First-principles data

## Zr5Rh (Cmcm), (010) surface
r²SCAN results
surface energy: 1.80 J/m2

## monoclinic Ho6 Ni1 Se5 (1 1 -1) (C2/m, monoclinic), no spin
r²SCAN results
surface energy: 0.83 J/m2